Simulation summary

orthorhombic Mo1 N1 (space group No. 62), zinc impurity atoms dissolved, element-rich limits at μ_i = μ_i(pure element) or where a vacancy formation energy reaches zero, other compounds neglected by PBEsol on r²SCAN geometries (remark: the same calculation in r2SCAN missed its lab check; the perfect host can distort, which makes this less sure; this route is in doubt) → equilibrium activation energy of diffusion by Mo vacancies, from its most stable site (Mo-rich) 4.16 eV, equilibrium activation energy of diffusion by Mo vacancies, from its most stable site (N-rich) 3.09 eV
MoP (space group P-6m2), dissolved Mn, rich limits set by the pure elements or spontaneous vacancies, ignoring other compounds by optB86b-vdW on r²SCAN geometries (remark: the same calculation in r2SCAN missed its lab check) → equilibrium activation energy of diffusion by Mo vacancies, from its most stable site (Mo-rich) 5.94 eV, equilibrium activation energy of diffusion by Mo vacancies, from its most stable site (P-rich) 4.57 eV
orthorhombic C1 Mo2 (space group No. 60), iridium impurity atoms dissolved, element-rich limits at μ_i = μ_i(pure element) or where a vacancy formation energy reaches zero, other compounds neglected by r²SCAN (remark: this method missed its lab check) → equilibrium activation energy of diffusion by Mo vacancies, from its most stable site (Mo-rich) 4.72 eV, equilibrium activation energy of diffusion by Mo vacancies, from its most stable site (C-rich) 4.46 eV
cubic Al1 Mo3 (space group No. 223), lithium impurity atoms dissolved, element-rich limits at μ_i = μ_i(pure element) or where a vacancy formation energy reaches zero, other compounds neglected by RPBE on r²SCAN geometries (remark: the same calculation in r2SCAN missed its lab check; this route is in doubt) → equilibrium activation energy of diffusion by Mo vacancies, from its most stable site (Mo-rich) 6.17 eV, equilibrium activation energy of diffusion by Mo vacancies, from its most stable site (Al-rich) 5.21 eV
cubic Mo3 Si1 (space group No. 223), bismuth impurity atoms dissolved, element-rich limits at μ_i = μ_i(pure element) or where a vacancy formation energy reaches zero, other compounds neglected by PBEsol on r²SCAN geometries (remark: the same calculation in r2SCAN missed its lab check; this route is in doubt) → equilibrium activation energy of diffusion by Mo vacancies, from its most stable site (Mo-rich) 6.49 eV, equilibrium activation energy of diffusion by Mo vacancies, from its most stable site (Si-rich) 4.02 eV